Compound; Symmetry; Case; Method; Remark; Result
CdMgSSe; No. 6; (010) surface plane, 14.6 Å thick film; HSE12; doubtful: it includes the strain energy of another functional's geometry; surface energy per unit area 0.45 J/m2
V2Al3 intermetallic; No. 213; -; r2SCAN; -; mean density of states in a window of roughly ±0.4 eV centred on E_F 0.776 states/eV per atom
IrRhAl2 intermetallic; No. 225; (110) surface plane, 8.4 Å thick film; BEEF-vdW; doubtful: it includes the strain energy of another functional's geometry; surface energy per unit area 1.93 J/m2
Pt3Ga intermetallic; No. 140; (101) surface plane, 6.7 Å thick film; PET-OMat-S (machine-learned potential); -; surface energy per unit area 1.36 J/m2
copper platinum antimonide CuPtSb; No. 64; (001) surface plane, 12.9 Å thick film; r2SCAN; -; surface energy per unit area 1.30 J/m2
AgAt; F-43m; neutral At vacancy, 32-atom cell, At-rich; PET-MAD-S 1.6 (machine-learned potential); -; E_f -0.01 eV
Pt3Sn2 intermetallic; No. 63; neutral tin vacancy (8-fold site), 30-atom simulation cell, Pt-rich chemical potentials; r2SCAN; -; E_f 1.12 eV
Ga5Al3N4P4; Pm; S substituting for P (site 2 of 4), 1 in 8; r2SCAN; -; "a-axis lattice constant 6.065 angstrom; lattice parameter b 3.499 angstrom; unit-cell parameter c 11.58 angstrom; average distance from the impurity site to the 4 nearest atoms 2.353 angstrom; ΔV/V (per-atom volumes) 0.319 %"
Hf3S4Se4V; No. 6; sheet, 1 layer thick; r²SCAN+D3(BJ); -; formation energy from the elements -1.42 eV/atom
Ti2VMo2 intermetallic; No. 166; (0001) surface plane, 18.0 Å thick film; HSEsol; -; calculated E_gap 0.00 eV
Fe2PdNi intermetallic; No. 139; (100) surface plane, 3.6 Å thick film; PBEsol+DMFT; -; "largest paramagnetic-state d-shell local moment at long times 2.792 μ_B; largest unscreened (instantaneous) d-shell local moment 2.922 μ_B"
YScN2; Cmmm; -; r2SCAN; -; "a-axis lattice constant 4.724 angstrom; lattice parameter b 14.07 angstrom; unit-cell parameter c 4.724 angstrom"
Mg3PtAu2 intermetallic; No. 123; (110) surface plane, 6.7 Å thick film; PET-MAD-S 1.6 (machine-learned potential); -; surface energy per unit area 1.07 J/m2
YHf5In8 intermetallic; No. 127; well-separated dopants; r2SCAN; -; d_min(Y–Y) 7.276 angstrom
sodium actinium yttrium selenide Na2AcYSe4; No. 10; -; r2SCAN; -; "a-axis lattice constant 7.390 angstrom; lattice parameter b 4.318 angstrom; unit-cell parameter c 7.503 angstrom"
L12 Fe3Pt; -; substitutional arsenic impurity at the iron site, substitution level 1/24; MACE-MPA-0 (machine-learned potential); -; substitutional energy 0.09 eV